Simulation summary

Within WC, KClF6 (R-3) (remark: doubtful) is found to have a conduction-band effective mass of 3.11 m_e.
SrCa2Se3 (strontium calcium selenide) (P-3m1) was studied in GAM, where its conduction-band effective mass equals 0.43 m_e.
Within MGGAC, H2GaBr5 (P1) is found to have a conduction-band effective mass of 1.12 m_e.
Within r2SCAN, Li3TaSSe3 (R3m) (remark: doubtful) is found to have a conduction-band effective mass of 1.71 m_e.
CsHI2 (C2/c) was studied in r2SCAN+rVV10, where its conduction-band effective mass equals 0.41 m_e.
Within HSE06, Ba2AlNbO6 (barium aluminum niobium oxide) (Fm-3m) (remark: doubtful) is found to have a conduction-band effective mass of 0.97 m_e.
ZnHg5S5Te (Cm) was studied in HSE06, where its conduction-band effective mass equals 0.20 m_e.
MgCaSrPAs (Cmc2_1) was studied in LDA, where its conduction-band effective mass equals 0.31 m_e.